Relaxed structures from a DFT study of Mn on Zn's site in Zn2SnO4 (P4122)

They can include metastable forms and reference structures, such as a clean host or a free molecule. Learned potentials proposed many of the starting structures, and made any amorphous part.

A periodic cell (MnO64Sn16Zn31, charge +3), relaxed in DD-RSH-CAM:
112
Lattice="6.133 6.133 -8.6148 6.133 -6.133 -8.6148 -6.133 6.133 -8.6148" pbc="T T T"
O 5.984 4.602 -23.639
Zn 4.642 6.104 -23.609
O 4.521 3.194 -21.628
O 4.543 6.047 -21.579
Sn 3.056 4.663 -21.514
Zn 6.12 4.73 -21.511
O 7.712 3.203 -21.425
O 2.939 4.528 -19.456
Sn 7.56 3.078 -19.38
O 6.219 4.564 -19.428
O 6.211 1.575 -19.301
O 9.052 1.587 -19.277
O 2.928 7.729 -19.277
O 2.826 1.543 -19.244
Zn 4.606 4.619 -18.288
O 7.778 0.076 -17.274
O 10.934 0.22 -17.28
Sn 9.194 1.475 -17.254
O 1.458 2.823 -17.295
O 7.768 2.942 -17.33
O 1.577 6.223 -17.283
O 1.591 9.082 -17.338
O 4.486 0.076 -17.189
O 1.329 0.221 -17.182
Zn 6.132 1.352 -17.231
Sn 3.07 1.475 -17.209
O 4.554 6.235 -17.173
Sn 3.065 7.586 -17.226
O 4.496 2.942 -17.132
Zn 1.549 4.644 -16.109
Zn 1.502 10.599 -16.058
O -0.002 1.64 -15.49
O 9.438 1.543 -15.218
O 3.211 1.587 -15.186
O 6.053 1.575 -15.162
O 3.196 7.731 -15.176
Zn 4.738 -0.008 -15.065
Sn -1.469 3.121 -15.114
Sn 4.704 3.078 -15.082
Zn 4.742 6.145 -15.087
Zn -1.392 6.165 -15.075
O -0.09 7.739 -15.128
Sn -1.471 9.199 -15.069
O 3.175 -1.594 -14.97
O 9.324 -1.579 -14.961
O 3.203 4.532 -14.976
O -0.094 4.555 -15.035
O 6.045 4.564 -15.035
Zn 7.662 1.531 -13.988
Zn 1.544 7.679 -14
Zn 1.712 1.552 -13.915
O -1.572 3.168 -13.083
O 4.534 -2.935 -13.019
O 4.542 -0.093 -12.974
O 4.552 3.203 -13.037
Zn 6.144 4.73 -12.951
O -1.584 6.03 -12.98
O 4.567 6.046 -12.958
Sn 3.056 -1.454 -12.919
Zn 6.124 -1.397 -12.93
O 1.564 -0.087 -12.889
O 7.714 -0.103 -12.868
Zn 0.007 4.736 -12.917
Sn 3.075 4.679 -12.929
O 1.589 6.04 -12.873
O 7.702 -2.965 -12.765
O 1.597 3.198 -12.828
O 7.743 3.194 -12.835
Zn -1.532 7.664 -11.86
Zn 4.419 7.685 -11.932
Zn -1.545 1.549 -11.821
Zn 4.587 1.546 -11.848
O 2.928 -1.601 -10.872
O 2.956 4.539 -10.877
O -3.193 4.554 -10.886
O 6.225 -1.578 -10.812
Zn 1.389 0.012 -10.761
Zn 7.523 0.032 -10.772
Sn 1.456 3.067 -10.766
Sn 7.602 3.066 -10.779
O 0.1 4.557 -10.824
O 6.28 4.602 -10.823
Zn 1.393 6.125 -10.782
Sn 7.6 -3.012 -10.734
O 0.093 1.588 -10.724
O 2.936 1.598 -10.672
O 6.221 1.606 -10.72
O 6.132 -4.493 -10.357
Zn 4.629 4.466 -9.789
Zn 4.582 -1.489 -9.738
Zn -1.534 4.554 -9.698
O 1.577 0.102 -8.674
O 1.597 2.933 -8.721
Mn 6.131 -4.758 -8.616
O 4.673 -3.31 -8.552
O 4.553 0.09 -8.564
Zn -0.001 1.41 -8.617
Zn 6.132 1.402 -8.616
Sn 3.065 1.453 -8.623
O -1.599 2.933 -8.511
O 4.54 2.949 -8.51
Zn 1.525 -1.514 -7.559
Zn 1.532 4.555 -7.534
O 3.203 1.596 -6.571
O -0.095 1.588 -6.509
Sn -1.458 3.068 -6.466
O 3.192 -1.605 -6.391
O -0.102 4.557 -6.409
Zn 1.543 1.549 -5.412
Sn 3.074 -1.47 -4.332
O 1.588 -0.086 -4.268
Zn 1.489 -0.029 -2.238

A periodic cell (MnO64Sn16Zn31, charge +3, net moment 2 μB), relaxed in DD-RSH-CAM with forces of up to 0.15 eV/Å left:
112
Lattice="6.133 6.133 -8.6148 6.133 -6.133 -8.6148 -6.133 6.133 -8.6148" pbc="T T T"
O 5.982 4.611 -23.654
O 4.53 3.205 -21.633
O 4.537 6.057 -21.628
Sn 3.057 4.667 -21.52
Zn 6.121 4.744 -21.529
O 7.715 3.202 -21.427
Zn 4.585 7.676 -20.442
O 2.924 4.524 -19.467
Sn 7.567 3.075 -19.382
O 6.218 4.559 -19.431
O 2.877 1.583 -19.258
O 6.221 1.575 -19.297
O 9.066 1.589 -19.28
O 2.925 7.728 -19.279
Zn 4.596 4.611 -18.297
O 7.767 0.072 -17.267
O 1.395 0.227 -17.254
Sn 9.197 1.454 -17.266
O 1.417 2.817 -17.308
O 7.789 2.94 -17.328
O 1.575 6.222 -17.282
O 1.589 9.083 -17.334
O 4.51 0.068 -17.187
O 10.886 0.231 -17.199
Sn 3.081 1.445 -17.228
Zn 6.134 1.351 -17.23
O 4.548 6.229 -17.178
Sn 3.065 7.587 -17.227
O 4.481 2.942 -17.134
Zn 7.643 4.62 -16.175
Zn 1.55 4.662 -16.103
Zn 1.508 10.663 -16.103
O 0.104 1.679 -15.335
O 3.214 1.585 -15.193
O 6.051 1.583 -15.162
O 9.436 1.559 -15.216
O 3.195 7.726 -15.179
Zn 10.667 -0.111 -15.078
Zn 4.734 -0.006 -15.069
Sn 4.691 3.079 -15.087
Zn 4.734 6.146 -15.085
Zn -1.394 6.165 -15.067
O -0.083 7.722 -15.125
Sn -1.458 9.184 -15.065
O 3.173 -1.595 -14.97
O 9.305 -1.603 -14.971
O -0.099 4.507 -15.033
O 3.189 4.529 -14.971
O 6.036 4.563 -15.035
Zn 7.636 1.545 -13.971
Zn 1.555 7.679 -13.994
Zn 1.834 1.539 -13.81
O -1.599 3.188 -13.058
O 4.543 -2.94 -13.023
O 4.536 -0.087 -12.975
O 4.537 3.193 -13.041
O -1.579 6.036 -12.98
O 4.564 6.044 -12.967
Sn 3.069 -1.471 -12.914
Zn 6.124 -1.388 -12.941
O 1.58 -0.104 -12.86
O 7.715 -0.097 -12.876
Zn 0.001 4.729 -12.905
Sn 3.077 4.686 -12.919
Zn 6.135 4.732 -12.941
O 1.579 6.032 -12.877
O 7.71 -2.955 -12.806
O 1.608 3.198 -12.809
O 7.735 3.202 -12.828
Zn 4.499 7.676 -11.898
Zn 4.596 1.549 -11.835
Zn -1.531 7.676 -11.848
O 2.941 -1.612 -10.865
O -3.211 4.564 -10.868
O 2.949 4.551 -10.864
Sn 7.596 -3.05 -10.79
O 6.235 -1.594 -10.827
Zn 1.389 0.003 -10.752
Zn 7.528 0.017 -10.771
Sn 1.456 3.073 -10.753
Sn 7.592 3.067 -10.773
O 0.096 4.555 -10.819
O 6.246 4.57 -10.826
Zn 1.391 6.126 -10.785
O 0.094 1.587 -10.73
O 2.937 1.6 -10.666
O 6.226 1.587 -10.718
O 6.167 -4.557 -10.532
Zn 4.597 -1.472 -9.753
Zn 4.618 4.508 -9.751
Zn -1.541 4.553 -9.698
Mn 6.144 -4.646 -8.687
O 1.577 0.099 -8.676
O 1.595 2.925 -8.715
O 4.559 0.083 -8.557
Zn -0.007 1.404 -8.62
Sn 3.07 1.448 -8.617
Zn 6.134 1.406 -8.618
O 4.718 -3.31 -8.536
O -1.598 2.929 -8.514
O 4.541 2.947 -8.503
Zn 1.508 4.546 -7.54
O 3.211 1.587 -6.568
Sn 4.597 -2.991 -6.463
O -0.097 1.586 -6.517
Sn -1.463 3.062 -6.47
O 3.168 -1.582 -6.372
O -0.112 4.558 -6.412
Zn 1.54 1.542 -5.421
Sn 3.055 -1.438 -4.3
O 1.572 -0.073 -4.252
Zn 1.432 -0.019 -2.201

A periodic cell (MnO64Sn16Zn31, charge +3, net moment 4 μB), relaxed in DD-RSH-CAM with forces of up to 0.11 eV/Å left:
112
Lattice="6.133 6.133 -8.6148 6.133 -6.133 -8.6148 -6.133 6.133 -8.6148" pbc="T T T"
O 6.025 4.571 -23.635
Zn 4.719 6.121 -23.648
O 4.536 3.199 -21.628
O 4.558 6.045 -21.585
Sn 3.066 4.678 -21.533
Zn 6.125 4.709 -21.535
O 7.723 3.205 -21.414
Zn 4.559 7.672 -20.443
O 2.923 4.524 -19.474
Sn 7.58 3.09 -19.368
O 6.244 4.593 -19.41
O 2.879 1.582 -19.259
O 6.225 1.594 -19.295
O 9.068 1.608 -19.265
O 2.917 7.726 -19.27
Zn 4.592 4.617 -18.299
O 7.762 0.06 -17.277
O 1.42 2.831 -17.305
O 7.786 2.923 -17.317
O 1.573 6.212 -17.277
O 1.585 9.079 -17.334
O 4.51 0.078 -17.19
O 1.4 0.227 -17.231
O 10.874 0.222 -17.236
Zn 6.131 1.348 -17.229
Sn 9.205 1.435 -17.241
Sn 3.072 1.457 -17.229
O 4.567 6.256 -17.193
Zn 0.019 7.535 -17.222
Sn 3.046 7.585 -17.22
O 4.483 2.95 -17.132
Zn 1.536 4.634 -16.104
Zn 1.52 10.684 -16.117
Zn 7.67 4.401 -16.013
O -0.046 1.576 -15.32
O 3.194 1.584 -15.2
O 6.045 1.58 -15.159
O 9.388 1.582 -15.208
O 3.204 7.722 -15.177
Zn 4.732 -0.011 -15.076
Sn -1.444 3.075 -15.052
Sn 4.667 3.06 -15.078
Zn -1.401 6.148 -15.071
Zn 4.739 6.137 -15.094
O -0.091 7.717 -15.129
Sn -1.444 9.203 -15.06
O 3.19 -1.599 -14.979
O 9.348 -1.58 -14.976
O 3.193 4.537 -14.974
O 6.024 4.542 -15.017
O -0.102 4.551 -15.022
Zn 7.67 1.532 -13.993
Zn 1.6 1.556 -14.014
Zn 1.551 7.679 -13.991
O 4.54 -2.945 -13.019
O 4.545 -0.098 -12.978
O -1.576 3.18 -13.027
O 4.534 3.191 -13.032
O -1.584 6.042 -12.97
O 4.562 6.045 -12.968
Sn 3.065 -1.462 -12.93
Zn 6.131 -1.393 -12.939
O 1.569 -0.093 -12.938
O 7.716 -0.099 -12.875
Sn -3.061 4.678 -12.913
Sn 3.074 4.681 -12.926
Zn 6.132 4.729 -12.93
Zn 0.003 4.751 -12.913
O 1.587 6.041 -12.862
O 7.715 -2.954 -12.815
O 1.593 3.19 -12.827
O 7.74 3.196 -12.829
Zn 4.592 1.538 -11.86
Zn 4.528 7.671 -11.861
Zn -1.54 7.677 -11.837
O 2.909 -1.546 -10.855
Zn 1.364 0.052 -10.935
O 2.952 4.527 -10.867
O -3.216 4.559 -10.865
Sn 7.587 -3.05 -10.788
O 6.226 -1.588 -10.827
Zn 7.524 0.012 -10.776
Sn 1.456 3.078 -10.783
Sn 7.581 3.063 -10.776
O 0.099 4.558 -10.812
O 6.25 4.576 -10.834
Zn 1.396 6.139 -10.779
O 2.894 1.543 -10.652
O 0.094 1.583 -10.714
O 6.211 1.586 -10.712
O 6.18 -4.554 -10.53
Zn 4.598 -1.492 -9.743
Zn -1.552 4.58 -9.707
Zn 4.633 4.585 -9.744
Zn -0.105 1.543 -8.678
O 1.578 2.885 -8.723
Mn 6.137 -4.64 -8.62
O 4.53 0.102 -8.576
Sn 3.129 1.533 -8.631
O 4.708 -3.3 -8.542
O 1.617 0.007 -8.538
O -1.618 2.95 -8.515
O 4.562 2.989 -8.515
Zn 1.543 4.562 -7.518
O -0.071 1.574 -6.575
O 3.205 1.603 -6.594
Sn -1.458 3.059 -6.457
O 3.217 -1.626 -6.357
O -0.1 4.546 -6.417
Zn 1.546 1.543 -5.413
O 1.582 -0.084 -4.269
Zn 1.419 -0.005 -2.203

A periodic cell (MnO64Sn16Zn31, charge +3, net moment 4 μB), relaxed in HSE06 with forces of up to 0.13 eV/Å left:
112
Lattice="6.133 6.133 -8.6148 6.133 -6.133 -8.6148 -6.133 6.133 -8.6148" pbc="T T T"
O 6.04 4.581 -23.64
Zn 4.727 6.124 -23.645
O 4.543 3.2 -21.618
O 4.567 6.063 -21.582
Sn 3.067 4.691 -21.533
Zn 6.125 4.714 -21.534
O 7.716 3.205 -21.427
Zn 4.561 7.678 -20.44
O 2.925 4.531 -19.464
Sn 7.572 3.085 -19.367
O 6.227 4.593 -19.414
O 2.883 1.57 -19.271
O 6.205 1.585 -19.293
O 9.068 1.599 -19.272
O 2.92 7.714 -19.281
Zn 4.589 4.602 -18.303
O 7.753 0.05 -17.278
O 1.422 2.834 -17.296
O 7.775 2.942 -17.306
O 1.564 6.19 -17.28
O 1.585 9.078 -17.319
O 4.52 0.054 -17.187
O 1.397 0.205 -17.227
O 10.873 0.204 -17.237
Zn 6.133 1.34 -17.227
Sn 3.077 1.444 -17.23
Sn 9.198 1.437 -17.236
O 4.579 6.23 -17.186
Zn 0.006 7.519 -17.227
Sn 3.048 7.569 -17.224
O 4.493 2.947 -17.144
Zn 7.67 4.497 -16.074
Zn 1.542 4.617 -16.108
Zn 1.526 10.687 -16.124
O -0.032 1.571 -15.308
O 3.197 1.577 -15.19
O 6.063 1.569 -15.16
O 9.384 1.571 -15.192
O 3.206 7.713 -15.17
Zn 4.742 -0.01 -15.074
Sn -1.447 3.078 -15.055
Sn 4.683 3.061 -15.08
Zn -1.392 6.147 -15.065
Zn 4.748 6.131 -15.089
O -0.075 7.709 -15.137
Sn -1.436 9.205 -15.063
O 9.347 -1.57 -14.988
O 3.194 4.541 -14.986
O -0.088 4.555 -15.023
O 6.045 4.556 -15.022
Zn 7.678 1.545 -13.999
Zn 1.598 1.559 -14.009
Zn 1.553 7.687 -13.995
O 4.549 -2.949 -13.008
O 4.552 -0.081 -12.978
O -1.573 3.182 -13.019
O 4.543 3.193 -13.023
O -1.577 6.057 -12.968
O 4.572 6.061 -12.97
Sn 3.066 -1.451 -12.932
Zn 6.132 -1.38 -12.939
O 1.562 -0.076 -12.917
O 7.708 -0.079 -12.876
Sn -3.066 4.687 -12.914
Sn 3.074 4.691 -12.925
Zn 6.135 4.737 -12.93
Zn 0.004 4.762 -12.914
O 1.58 6.061 -12.865
O 7.709 -2.952 -12.827
O 1.583 3.192 -12.84
O 7.731 3.195 -12.833
Zn 4.583 1.547 -11.857
Zn 4.531 7.672 -11.854
Zn -1.547 7.682 -11.837
Zn 1.37 0.043 -10.893
O 2.951 4.536 -10.857
O -3.214 4.563 -10.853
Sn 7.584 -3.051 -10.791
O 2.918 -1.551 -10.847
O 6.212 -1.584 -10.828
Zn 7.515 0.011 -10.779
Sn 1.447 3.079 -10.783
Sn 7.575 3.059 -10.77
O 0.083 4.566 -10.816
O 6.235 4.58 -10.828
Zn 1.386 6.141 -10.782
O 2.9 1.548 -10.666
O 0.078 1.576 -10.704
O 6.194 1.576 -10.708
O 6.167 -4.564 -10.538
Zn 4.593 -1.511 -9.739
Zn -1.551 4.565 -9.709
Zn 4.619 4.576 -9.735
Zn -0.069 1.499 -8.655
O 1.567 2.9 -8.708
Mn 6.136 -4.652 -8.618
O 4.71 -3.295 -8.552
O 1.555 0.053 -8.606
O 4.519 0.073 -8.57
Sn 3.107 1.515 -8.627
O -1.584 2.925 -8.528
O 4.561 2.979 -8.523
Zn 1.547 4.562 -7.519
O -0.051 1.56 -6.564
O 3.205 1.593 -6.577
Sn -1.453 3.059 -6.455
O 3.21 -1.605 -6.375
O -2.944 4.539 -6.378
O -0.084 4.55 -6.415
Zn 1.562 1.546 -5.406
O 1.572 -0.067 -4.265
Zn 1.412 -0.009 -2.2
